Calculated properties

Hf2Co2Ir (P4/mbm) | r²SCAN | sizes of spin moments (with spin-orbit coupling, Co): 0.92 μB
I8 In3 Pb1 Tl3 (R3̄m) | r²SCAN+rVV10 | formation energy: -0.60 eV/atom
C17H17ClN2O (P-1) | r²SCAN+rVV10 | hole mass (at 13° from [1−1−1]): 6.2 m_e | hole mass (at 25° from [11−1]): 16 m_e | hole mass (at 28° from a): 30 m_e
Ba1 H4 Na2 (Cmcm) | HSE | computed least direct gap: 3.92 eV | computed band gap with spin-orbit coupling: 3.90 eV
RbAtBr4 (C2/c) | r²SCAN+rVV10 | electrons per atom (filled shells, Rb 4p): 6.0 | band centre from the valence band top (filled shells, Rb 4p): -9.72 eV | electrons per atom (filled shells, At 6p): 4.0 | electrons per atom (filled shells, Br 4p): 5.4 | band centre from the valence band top (filled shells, Br 4p): -1.66 eV
Au8 In2 Mg1 (C2/m) | r²SCAN | nearest neighbours (Au–In): 2.84 Å | nearest neighbours (Mg–Au): 2.85 Å | nearest neighbours (Au–Au): 2.86 Å
Mg2Zn2Al3 (C2/m) | r²SCAN | interband ε2 (0.5 eV): 104 | interband ε2 (0.75 eV): 82 | interband ε2 (1 eV): 52 | interband ε2 (1.25 eV): 41 | interband ε2 (1.5 eV): 34 | interband ε2 (2 eV): 32
Dy2 Li3 Se6 Tb1 (C2/m) | HSE (remark: 4f levels left out) | computed band gap: 2.33 eV
Cs2 S3 Ti1 (Cmcm) | r²SCAN+rVV10 shifted to the HSE06 gap | refractive index at long wavelengths: 2.23 | electronic permittivity: 4.97 | refractive index at 589 nm: 2.56 | birefringence at long wavelengths: 0.250 | birefringence at 589 nm: 0.789 | onset of direct absorption at 1 per μm: 2.23 eV
Mn1 Zn3 (P6₃/mmc) | r²SCAN | net magnetic moment: 0.91 μB/atom
Ag1 N1 Pd1 Sr2 (P4/mmm) | r²SCAN | elastic constant (C11): 105 GPa | elastic constant (C12): 20.4 GPa | elastic constant (C13): 43.2 GPa | elastic constant (C33): 160 GPa | elastic constant (C44): 23.8 GPa | elastic constant (C66): 23.5 GPa
ScPtAg (Cmcm) | r²SCAN | elastic constant (C11): 165 GPa | elastic constant (C12): 113 GPa | elastic constant (C13): 132 GPa | elastic constant (C22): 168 GPa | elastic constant (C23): 61.8 GPa | elastic constant (C33): 188 GPa
Li2 P3 (C2/m) | HSE | computed band gap: 1.46 eV
Br1 H8 N3 Zn1 (P2₁/c) | r²SCAN+rVV10 shifted to the HSE06 gap | refractive index at long wavelengths: 1.64 | electronic permittivity: 2.70 | refractive index at 589 nm: 1.66 | birefringence at long wavelengths: 0.038 | birefringence at 589 nm: 0.041 | Abbe number: 42
Ca1 Co1 (R3̄m) | r²SCAN+rVV10 | permittivity at 633 nm (ε1): 0.89 | permittivity at 633 nm (ε2): 10
PbEuI4 (C2/m) | r²SCAN+rVV10 | formation energy: -1.29 eV/atom
Ir2 Pd1 V1 (Ama2) | r²SCAN | mean Bader charge (V): 1.37 e | mean Bader charge (Ir): -0.53 e | mean Bader charge (Pd): -0.30 e
As1 S3 Sc6 (P2₁/m) | r²SCAN | volume: 19.7 Å³/atom
Ag1 Ni4 Zr1 (F4̄3m) | r²SCAN | bulk modulus: 189 GPa
ordered Ti₃In₀.₅Ga₀.₅ (P6̄m2) | r²SCAN | permittivity at 633 nm (ε1): 1.2 | permittivity at 633 nm (ε2): 24
Cu1 Mg1 Na1 S2 (P2/c) | r²SCAN | formation energy: -1.09 eV/atom
C₃H₉SBr (P2₁/m) | r²SCAN+rVV10 shifted to the HSE06 gap | onset of direct absorption at 1 per μm: 5.58 eV | computed onset above band gap: 0.11 eV | onset of direct absorption at 10 per μm: 5.78 eV | direct absorption at 589 nm: 0.00 per μm | efficiency of an ideal solar cell 0.5 μm thick by direct absorption: 0.0 %
Rh3 Ti1 Zn2 (Cmmm) | r²SCAN (remark: metallic, and in good metals electrons carry most of the heat) | bulk over shear modulus: 2.38 | longitudinal sound speed: 5.68 km/s | transverse sound speed: 2.95 km/s | mean sound speed: 3.30 km/s | Debye temperature: 411 K | minimum lattice thermal conductivity: 1.1 W/(m K)
ScTaO4 (C2/c) | r²SCAN | gap slope with pressure: 0.1 meV/GPa | computed gap slope with log volume: -0.01 eV | computed least direct gap slope with log volume: 0.25 eV | hydrostatic bulk modulus: 163 GPa